Simulation summary

DFT-r2SCAN run on Pd2AuSi4 [R-3m], 197Au Mössbauer spectrum finished: quadrupole splitting (Au) = -1.58 mm/s, field gradient Vzz (Au) = -14.9 ×10²¹ V/m², field gradient's asymmetry (Au) = 0.00
DFT-r2SCAN run on tetragonal La2IrGa10 [I4/mmm], 193Ir Mössbauer spectrum finished: quadrupole splitting (Ir) = 0.83 mm/s, field gradient Vzz (Ir) = 5.39 ×10²¹ V/m², field gradient's asymmetry (Ir) = 0.00
DFT-r2SCAN run on tetragonal Zr4AuGe [P4/mcc], 197Au Mössbauer spectrum finished: quadrupole splitting (Au) = 1.01 mm/s, field gradient Vzz (Au) = 9.53 ×10²¹ V/m², field gradient's asymmetry (Au) = 0.00
DFT-r2SCAN run on ErIrGe2 [Immm], 193Ir Mössbauer spectrum finished: quadrupole splitting (Ir) = -2.47 mm/s, field gradient Vzz (Ir) = -14.9 ×10²¹ V/m², field gradient's asymmetry (Ir) = 0.70
DFT-r2SCAN run on V6AuAl5 [Immm], 197Au Mössbauer spectrum finished: quadrupole splitting (Au) = 2.42 mm/s, field gradient Vzz (Au) = 20.3 ×10²¹ V/m², field gradient's asymmetry (Au) = 0.89
DFT-r2SCAN run on orthorhombic Pd4AuTe [Cmmm], 197Au Mössbauer spectrum finished: quadrupole splitting (Au) = -1.15 mm/s, field gradient Vzz (Au) = -10.8 ×10²¹ V/m², field gradient's asymmetry (Au) = 0.14
r2SCAN+rVV10 run on orthorhombic RaAuAmSe3 [Cmcm], 197Au Mössbauer spectrum finished: quadrupole splitting (Au) = -0.96 mm/s, field gradient Vzz (Au) = -8.51 ×10²¹ V/m², field gradient's asymmetry (Au) = 0.62
DFT-r2SCAN run on Au2InAl2 [P63/mmc], 197Au Mössbauer spectrum finished: quadrupole splitting (Au) = -1.14 mm/s, field gradient Vzz (Au) = -10.7 ×10²¹ V/m², field gradient's asymmetry (Au) = 0.00
DFT-r2SCAN run on Hf4AuZnN2 [P-6m2], 197Au Mössbauer spectrum finished: quadrupole splitting (Au) = -6.10 mm/s, field gradient Vzz (Au) = -57.5 ×10²¹ V/m², field gradient's asymmetry (Au) = 0.00
DFT-r2SCAN run on tetragonal Ba2Ir3AuSn4 [P-4m2], 197Au Mössbauer spectrum finished: quadrupole splitting (Au) = 1.61 mm/s, field gradient Vzz (Au) = 15.2 ×10²¹ V/m², field gradient's asymmetry (Au) = 0.00
DFT-r2SCAN run on orthorhombic Hf2ZrIrAu2Al3 [Amm2], 197Au Mössbauer spectrum finished: quadrupole splitting (Au) = -1.17 mm/s, field gradient Vzz (Au) = -10.9 ×10²¹ V/m², field gradient's asymmetry (Au) = 0.24
DFT-r2SCAN run on orthorhombic CeIrGe [Pnma], 193Ir Mössbauer spectrum finished: quadrupole splitting (Ir) = 4.35 mm/s, field gradient Vzz (Ir) = 28.1 ×10²¹ V/m², field gradient's asymmetry (Ir) = 0.15